Simulation summary

According to optB88-vdW//r2SCAN+rVV10, an inhibitor layer of butyltrihydroxysilane (bound by Si(nBu)(OH)3 → SiC4H11O3* + ½ H2) on bare Mo(110) (1.54 nm² cell) (remark: r2SCAN+rVV10 missed its lab check on layers' densities and losses; its electronic state is in doubt) has an areal density at saturation (limit: no sites left, or further molecules bound more than 1.7 eV less strongly than the first) of 5.2 molecules per nm².
According to optB88-vdW//r2SCAN+rVV10, an inhibitor layer of (diethylamino)trimethylsilane (bound by SiMe3(NEt2) → SiC7H18N* + ½ H2) on bare (110) face of tungsten (1.48 nm² periodic slab model) (remark: r2SCAN+rVV10 missed its lab check on layers' densities and losses) has an areal density at saturation (limit: no sites left, or further molecules bound more than 0.9 eV less strongly than the first) of 2.0 molecules per nm².
According to rev-vdW-DF2//r2SCAN+rVV10, an inhibitor layer of dichlorodimethylsilane (bound by SiMe2Cl2 → SiC2H6Cl* + Cl*) on TiN(100) (clean surface) (1.78 nm² periodic slab model) (remark: r2SCAN+rVV10 missed its lab check on layers' densities and losses; its electronic state is in doubt) has an areal density at saturation (limit: no sites left, or further molecules bound more than 0.5 eV less strongly than the first) of 1.7 molecules per nm².
At the rev-vdW-DF2//r2SCAN+rVV10 level, an inhibitor layer of 2,2,6,6-tetramethyl-3,5-heptanedione (enol) (bound by Hthd → C11H19O2* + ½ H2) on bare (111) face of copper (1.48 nm² periodic slab model) (remark: r2SCAN+rVV10 missed its lab check on layers' densities and losses) shows an areal density at saturation (limit: no sites left, or further molecules bound more than 0.5 eV less strongly than the first) of 1.3 molecules per nm².
According to ωB97M-V//r2SCAN+rVV10, an inhibitor layer of tris(dimethylamino)(methyl)silane (bound by SiMe(NMe2)3 + H* → SiC5H15N2* + C2H7N) on amorphous SiO<sub>2</sub> surface bearing 4.1 OH groups per nm² (1.45 nm² periodic slab model) (remark: r2SCAN+rVV10 missed its lab check on layers' densities and losses; one patch of a glass that a learned potential made; the slab has a lower form) has an areal density at saturation (limit: no sites left, or further molecules bound more than 0.7 eV less strongly than the first) of 2.1 molecules per nm².
According to HSE06-D3(BJ)//r2SCAN+rVV10, an inhibitor layer of bis(dimethylamino)dimethylsilane (bound by SiMe2(NMe2)2 + H* → SiC4H12N* + C2H7N) on amorphous TiO2 with 4.1 OH per nm² (1.46 nm² cell) (remark: r2SCAN+rVV10 missed its lab check on layers' densities and losses; one patch of a glass that a learned potential made) has an areal density at saturation (limit: no sites left, or further molecules bound more than 0.6 eV less strongly than the first) of 2.0 molecules per nm².
According to ωB97M-V//r2SCAN+rVV10, an inhibitor layer of bis(dimethylamino)dimethylsilane (bound by SiMe2(NMe2)2 + H* → SiC4H12N* + C2H7N) on amorphous HfO<sub>2</sub> surface bearing 6.7 OH groups per nm² (1.19 nm² periodic slab model) (remark: r2SCAN+rVV10 missed its lab check on layers' densities and losses; one patch of a glass that a learned potential made; sensitive to the site; the full layer is bonded otherwise than a lone molecule) has an areal density at saturation (limit: no sites left, or further molecules bound more than 0.6 eV less strongly than the first) of 2.5 molecules per nm².
According to r2SCAN+rVV10, an inhibitor layer of imidazole (bound by imidazole → imidazole*) on amorphous Al<sub>2</sub>O<sub>3</sub> surface bearing 7.2 OH groups per nm² (1.11 nm² periodic slab model) (remark: this method missed its lab check on layers' densities and losses; one more molecule would fit; one patch of a glass that a learned potential made; the slab has a lower form) has an areal density at saturation (limit: no sites left, or further molecules bound more than 0.5 eV less strongly than the first) of 1.8 molecules per nm².
At the rev-vdW-DF2//r2SCAN+rVV10 level, an inhibitor layer of aniline (bound by aniline → C6H6N* + H*, opening a bond of the surface) on a-Si<sub>3</sub>N<sub>4</sub> with 4.3 F/nm² and 4.3 NH/nm² (1.16 nm² periodic slab model) (remark: r2SCAN+rVV10 missed its lab check on layers' densities and losses; one patch of a glass that a learned potential made; the slab has a lower form; this layer may not form) shows an areal density at saturation (limit: no sites left, or further molecules bound more than 0.8 eV less strongly than the first) of 3.4 molecules per nm².
According to RPBE//r2SCAN+rVV10, an inhibitor layer of (dimethylamino)trimethylsilane (bound by SiMe3(NMe2) → SiC3H9* + C2H6N*) on clean C54-TiSi<sub>2</sub>(001) (1.57 nm² periodic slab model) (remark: r2SCAN+rVV10 missed its lab check on layers' densities and losses; the slab has a lower form) has an areal density at saturation (limit: no sites left, or further molecules bound more than 0.5 eV less strongly than the first) of 1.3 molecules per nm².
At the rev-vdW-DF2//r2SCAN+rVV10 level, an inhibitor layer of butanethiol (bound by BuSH + OH* → C4H9S* + H2O) on amorphous Ta<sub>2</sub>O<sub>5</sub> surface bearing 4.7 OH groups per nm² (1.27 nm² periodic slab model) (remark: r2SCAN+rVV10 missed its lab check on layers' densities and losses; one patch of a glass that a learned potential made; the full layer is unfavourable at 200 °C and 100 Pa; the slab has a lower form) shows an areal density at saturation (limit: no sites left, or further molecules bound more than 0.6 eV less strongly than the first) of 3.1 molecules per nm².
According to r2SCAN+rVV10, an inhibitor layer of butylphosphonic acid (bound by BuPO3H2 → PC4H10O3* + ½ H2) on bare (111) face of platinum (1.67 nm² periodic slab model) (remark: this method missed its lab check on layers' densities and losses; the full layer is bonded otherwise than a lone molecule) has an areal density at saturation (limit: no sites left, or further molecules bound more than 0.6 eV less strongly than the first) of 4.8 molecules per nm².